First-principles data

orthorhombic TiRuNb$_{2}$O$_{8}$ [C222, #21]
functional: DFT-PBE
remark: doubtful: it includes the strain energy of another functional's geometry
mixing energy relative to TiNbO$_{4}$ and RuNbO$_{4}$ in the I$\bar{4}$m2 structure: -45.29 meV/atom